Simulation summary

Q: What does DFT (PBEsol) give for nitrogen at the coincidence-lattice interface of copper (111) with the titanium-terminated (111) face of TiN (one solute atom per 0.66 nm², matched at 4:3 surface cells, rotated by 30°, TiN strained by -2.4% and -2.4%) (remark: the same calculation in r2SCAN missed its lab check; an idealized interface, with no sites tried inside the TiN; the conductor would break within itself first)?
A: The free-surface minus interface segregation energy per solute atom (Rice-Wang, negative = embrittling), with the solute on the Cu fracture surface is 2.31 eV.

Task: estimate the DFT (PBEsol) result for S substituting for Cu at the coincidence interface of Al-terminated θ-CuAl2(001) with Ti(0001) (one solute atom per 1.08 nm², matched at 3:15 surface cells, rotated by 15°, Ti strained by 0.1% and -3.6%) (remark: the same calculation in r2SCAN missed its lab check; an idealized interface, with no sites tried inside the Ti; the partner has distorted; the interface was relaxed in a higher electronic state; the conductor would break within itself first).
Answer: solute-induced change in the work of separation per solute atom in the Rice-Wang model, solute on the CuAl2 side after fracture (negative = embrittling) 0.23 eV

Task: estimate the DFT (PBEsol) result for interstitial N at the coincidence interface of B20 CoSi(001) with Ti-terminated TiN(111) (one solute atom per 1.15 nm², matched at 6:15 surface cells, rotated by 0°, TiN strained by 1.5% and -2.4%) (remark: the same calculation in r2SCAN missed its lab check; an idealized interface, with no sites tried inside the TiN; the interface was relaxed in a higher electronic state; the conductor would break within itself first).
Answer: solute-induced change in the work of separation per solute atom in the Rice-Wang model, solute on the TiN side after fracture (negative = embrittling) -1.74 eV

Q: What does DFT (PBEsol) give for Al on a Si site at the Σ5 (310)[001] symmetric tilt grain boundary of CaF2-type CoSi2 (one solute atom per 0.89 nm²) (remark: not checked against measurements; the fracture surfaces are metastable; a lower, rearranged form isn't counted)?
A: The Rice-Wang change in work of separation per solute atom, solute at its most stable site on either fracture surface (negative if embrittling) is -0.04 eV.

Q: What does RPBE give for NiAl (CsCl prototype), Σ5 (210)[001] symmetric tilt grain boundary, interstitial N (one solute atom per 0.73 nm²) (remark: not checked against measurements)?
A: The Rice-Wang change in work of separation per solute atom, solute at its most stable site on either fracture surface (negative if embrittling) is -0.54 eV.

Task: estimate the RPBE result for Cl substituting for Sc at the Σ5 (310)[001] symmetric tilt grain boundary in L12 Al3Sc (one solute atom per 1.06 nm²) (remark: not checked against measurements).
Answer: Δ(2γ_int) per solute atom in the Rice-Wang model, solute in the as-cleaved position (negative = embrittling) -2.74 eV

Task: estimate the RPBE result for Cl substituting for Al at the Σ5 (310)[001] symmetric tilt grain boundary in CsCl-type IrAl (one solute atom per 0.85 nm²) (remark: not checked against measurements).
Answer: Δ(2γ_int) per solute atom in the Rice-Wang model, solute in the as-cleaved position (negative = embrittling) -3.13 eV

Q: What does RPBE give for Al at the coincidence interface of Ru(0001) with Ti-terminated TiN(111) (one solute atom per 1.01 nm², matched at 16:13 surface cells, rotated by 13.9°, TiN strained by 0.3% and 0.3%) (remark: the same calculation in r2SCAN missed its lab check; an idealized interface, with no sites tried inside the TiN; the conductor would break within itself first)?
A: The free-surface minus interface segregation energy per solute atom (Rice-Wang, negative = embrittling), with the solute on the Ru fracture surface is -0.65 eV.

Q: What does RPBE give for the bcc Mo Σ13 (431)[-111] symmetric tilt grain boundary containing Cl (one solute atom per 1.01 nm²) (remark: only its sign in r2SCAN was checked against measurements)?
A: The Δ(2γ_int) per solute atom in the Rice-Wang model, solute in the as-cleaved position (negative = embrittling) is -4.46 eV.

Q: What does rev-vdW-DF2 give for H-doped Cu(111)/bilayer graphene coincidence interface (one solute atom per 0.66 nm², matched at 12:13 surface cells, rotated by 16.1°, graphene strained by -1.5% and -1.5%) (remark: the same calculation in r2SCAN missed its lab check; an idealized interface, with no sites tried inside the graphene)?
A: The free-surface minus interface segregation energy per solute atom (Rice-Wang, negative = embrittling), with the solute on the Cu fracture surface is -0.06 eV.

Q: What does DFT (PBEsol) give for oxygen at the coincidence-lattice interface of rhodium (111) with the nitrogen-terminated (111) face of TiN (one solute atom per 1.00 nm², matched at 16:13 surface cells, rotated by 13.9°, TiN strained by -0.4% and -0.4%) (remark: the same calculation in r2SCAN missed its lab check; an idealized interface, with no sites tried inside the TiN)?
A: The solute-induced change in the work of separation per solute atom in the Rice-Wang model, solute on the TiN side after fracture (negative = embrittling) is -0.21 eV.

Task: estimate the RPBE result for Cl at the coincidence interface of Ir(111) with bcc Ta(110) (one solute atom per 0.77 nm², matched at 6:5 surface cells, rotated by 19.5°, Ta strained by 0.8% and -1.3%) (remark: the same calculation in r2SCAN missed its lab check; an idealized interface, with no sites tried inside the Ta; the conductor would break within itself first).
Answer: free-surface minus interface segregation energy per solute atom (Rice-Wang, negative = embrittling), with the solute on the Ta fracture surface -5.77 eV

Task: estimate the RPBE result for Si substituting for Al at the Σ5 (210)[001] symmetric tilt grain boundary in RuAl with the CsCl structure (one solute atom per 1.19 nm²) (remark: not checked against measurements).
Answer: Δ(2γ_int) per solute atom in the Rice-Wang model, solute in the as-cleaved position (negative = embrittling) 0.52 eV

Task: estimate the RPBE result for interstitial N at the coincidence interface of tetragonal WSi2(110) with N-terminated TiN(111) (one solute atom per 0.71 nm², matched at 4:9 surface cells, rotated by 0.2°, TiN strained by 1.2% and 0.4%) (remark: the same calculation in r2SCAN missed its lab check; an idealized interface, with no sites tried inside the TiN; the fracture surfaces are metastable).
Answer: solute-induced change in the work of separation per solute atom in the Rice-Wang model, solute on the TiN side after fracture (negative = embrittling) 0.32 eV

Q: What does r2SCAN meta-GGA give for indium at the (10-11)[1-210] symmetric tilt grain boundary in hcp ruthenium (one solute atom per 0.66 nm²) (remark: only its sign was checked against measurements)?
A: The Rice-Wang change in work of separation per solute atom, solute at its most stable site on either fracture surface (negative if embrittling) is -2.29 eV and the Δ(2γ_int), solute at its most stable site on either fracture surface is -0.56 J/m^2.

Task: estimate the r2SCAN meta-GGA result for interstitial C at the coincidence interface of B20 CoSi(001) with Ti(0001) (one solute atom per 1.15 nm², matched at 6:15 surface cells, rotated by 0°, Ti strained by 3.4% and -0.5%) (remark: this method missed its lab check; an idealized interface, with no sites tried inside the Ti; the partner has distorted; the host has moments that may be an artifact; the interface was relaxed in a higher electronic state; a lower, rearranged form isn't counted; the conductor would break within itself first).
Answer: solute-induced change in the work of separation per solute atom in the Rice-Wang model, solute on the CoSi side after fracture (negative = embrittling) 2.75 eV and change in interfacial work of separation ΔW_sep per area, solute on the CoSi side after fracture 0.38 J/m^2

Q: What does DFT (PBEsol) give for interstitial C at the coincidence interface of B20 CoSi(001) with bcc Ta(110) (one solute atom per 1.15 nm², matched at 6:15 surface cells, rotated by 1°, Ta strained by 2.7% and -3.2%) (remark: the same calculation in r2SCAN missed its lab check; an idealized interface, with no sites tried inside the Ta; the interface was relaxed in a higher electronic state; the conductor would break within itself first)?
A: The solute-induced change in the work of separation per solute atom in the Rice-Wang model, solute on the CoSi side after fracture (negative = embrittling) is 2.43 eV.

Task: estimate the RPBE result for O at the coincidence interface of Cu(111) with Al-terminated α-Al2O3(0001) (one solute atom per 0.72 nm², matched at 13:4 surface cells, rotated by 13.9°, Al2O3 strained by -4.2% and -4.2%) (remark: the same calculation in r2SCAN missed its lab check; an idealized interface, with no sites tried inside the Al2O3; the cell's two interfaces act on each other across the thin layer; the fracture surfaces are metastable).
Answer: free-surface minus interface segregation energy per solute atom (Rice-Wang, negative = embrittling), with the solute on the Cu fracture surface 0.35 eV

Q: What does RPBE give for sulfur at the Σ9 (221)[1-10] symmetric tilt grain boundary in fcc rhodium (one solute atom per 0.87 nm²) (remark: only its sign in r2SCAN was checked against measurements)?
A: The Δ(2γ_int) per solute atom in the Rice-Wang model, solute in the as-cleaved position (negative = embrittling) is -1.63 eV.

Q: What does r2SCAN meta-GGA give for Zr at the Mo(001)/TiN(001) coincidence interface (one solute atom per 0.79 nm², matched at 8:9 surface cells, rotated by 45°, TiN strained by -0.7% and -0.7%) (remark: this method missed its lab check; an idealized interface, with no sites tried inside the TiN)?
A: The free-surface minus interface segregation energy per solute atom (Rice-Wang, negative = embrittling), with the solute on the Mo fracture surface is 0.18 eV and the areal change in interface separation energy caused by the solute, solute left on the Mo surface is 0.04 J/m^2.

Q: What does RPBE give for P on the Mo site at the (103)[010] symmetric tilt grain boundary in C11b MoSi2 (one solute atom per 0.99 nm²) (remark: not checked against measurements)?
A: The Rice-Wang change in work of separation per solute atom, solute at its most stable site on either fracture surface (negative if embrittling) is -3.06 eV.

Task: estimate the DFT (PBEsol) result for interfacial Cl in the Mo(110)/N-TaN(0001) coincidence interface (N-terminated TaN, WC structure type) (one solute atom per 1.05 nm², matched at 15:14 surface cells, rotated by 0.4°, TaN strained by 1.4% and -0.7%) (remark: the same calculation in r2SCAN missed its lab check; an idealized interface, with no sites tried inside the TaN; the fracture surfaces are metastable).
Answer: solute-induced change in the work of separation per solute atom in the Rice-Wang model, solute on the TaN side after fracture (negative = embrittling) -5.04 eV

Task: estimate the rev-vdW-DF2 result for P substituting for Al at the coincidence interface of Al3Sc(111) with two sheets of graphene (one solute atom per 0.87 nm², matched at 3:16 surface cells, rotated by 30°, graphene strained by 1.8% and 1.8%) (remark: the same calculation in r2SCAN missed its lab check; an idealized interface, with no sites tried inside the graphene).
Answer: solute-induced change in the work of separation per solute atom in the Rice-Wang model, solute on the Al3Sc side after fracture (negative = embrittling) 0.00 eV

Q: What does DFT (PBEsol) give for H in an interstitial site at the Si-terminated 3C-SiC(111)/Si-terminated NiSi2(111) coincidence boundary (one solute atom per 1.13 nm², matched at 9:13 surface cells, rotated by 13.9°, SiC strained by 2.9% and 2.9%) (remark: the same calculation in r2SCAN missed its lab check; an idealized interface, with no sites tried inside the SiC; the conductor would break within itself first; includes a transfer of charge that parted faces wouldn't have)?
A: The solute-induced change in the work of separation per solute atom in the Rice-Wang model, solute on the SiC side after fracture (negative = embrittling) is -1.73 eV.

Q: What does RPBE give for Mo on the Ti site at the (011) twin boundary in C54 TiSi2 (one solute atom per 1.13 nm², with a the shortest axis and c the longest) (remark: not checked against measurements)?
A: The Rice-Wang change in work of separation per solute atom, solute at its most stable site on either fracture surface (negative if embrittling) is -0.09 eV.

Task: estimate the r2SCAN meta-GGA result for Ag at the Σ9 (221)[1-10] symmetric tilt grain boundary in fcc Cu (one solute atom per 0.77 nm²) (remark: only its sign was checked against measurements).
Answer: Rice-Wang change in work of separation per solute atom, solute at its most stable site on either fracture surface (negative if embrittling) -0.52 eV and Δ(2γ_int), solute at its most stable site on either fracture surface -0.11 J/m^2

Task: estimate the r2SCAN meta-GGA result for Al at the coincidence interface of Cu(111) with Mo(110) (one solute atom per 1.11 nm², matched at 10:8 surface cells, rotated by 5.3°, Mo strained by 0.3% and -1.7%) (remark: this method missed its lab check; an idealized interface, with no sites tried inside the Mo; the conductor would break within itself first).
Answer: free-surface minus interface segregation energy per solute atom (Rice-Wang, negative = embrittling), with the solute on the Mo fracture surface 0.58 eV and areal change in interface separation energy caused by the solute, solute left on the Mo surface 0.08 J/m^2

Task: estimate the r2SCAN meta-GGA result for interstitial oxygen at the (103)/[010] symmetric tilt boundary in WSi2 (C11b structure) (one solute atom per 1.00 nm²) (remark: not checked against measurements).
Answer: Rice-Wang change in work of separation per solute atom, solute at its most stable site on either fracture surface (negative if embrittling) -3.45 eV, Δ(2γ_int), solute at its most stable site on either fracture surface -0.56 J/m^2 and segregation energy at the free surface for the solute in its preferred site on either fracture surface, zero at an interstitial site in bulk WSi2 (negative = segregates) -5.00 eV

Task: estimate the DFT (PBEsol) result for Si replacing Al at the coincidence interface between Al3Sc(111) and Ru(0001) (one solute atom per 0.87 nm², matched at 3:13 surface cells, rotated by 16.1°, Ru strained by 2.7% and 2.7%) (remark: the same calculation in r2SCAN missed its lab check; an idealized interface, with no sites tried inside the Ru; the conductor would break within itself first).
Answer: free-surface minus interface segregation energy per solute atom (Rice-Wang, negative = embrittling), with the solute on the Ru fracture surface 0.20 eV

Task: estimate the r²SCAN+rVV10 result for H-doped Ir(111)/bilayer graphene coincidence interface (one solute atom per 0.83 nm², matched at 13:16 surface cells, rotated by 13.9°, graphene strained by -0.5% and -0.5%) (remark: the same calculation in r2SCAN missed its lab check; an idealized interface, with no sites tried inside the graphene).
Answer: free-surface minus interface segregation energy per solute atom (Rice-Wang, negative = embrittling), with the solute on the Ir fracture surface -0.18 eV and areal change in interface separation energy caused by the solute, solute left on the Ir surface -0.03 J/m^2

Q: What does RPBE give for C on the Si site at the (111) twin boundary in MnP-type NiSi (one solute atom per 1.14 nm²) (remark: not checked against measurements; the cut leaves faces that lie above the crystal's plain ones)?
A: The Rice-Wang change in work of separation per solute atom, solute at its most stable site on either fracture surface (negative if embrittling) is -0.71 eV.

Task: estimate the RPBE result for Co substitutional for Al at the θ-CuAl2 (211) twin boundary (one solute atom per 0.74 nm²) (remark: not checked against measurements).
Answer: Rice-Wang change in work of separation per solute atom, solute at its most stable site on either fracture surface (negative if embrittling) 0.01 eV